crystal & system & theory & remark & reaction energy (from the separated reactants to the separated products) [eV] & reaction energy (from the separated reactants to the separated products, with the surface annealed) [eV] \\
\hline
La$_2$O$_3$(0001) (hexagonal, hydroxylated, 10.0 OH/nm²) & reaction O-H* + MoF6 → O-MoF5* + HF (with that O pulled off the surface in the product's settled form), 1.20 nm² cell & rev-vdW-DF2//r2SCAN+rVV10 & not checked against measurements; the slab has a lower form; the surface has many forms, and lower ones may exist & -1.99 & -2.11 \\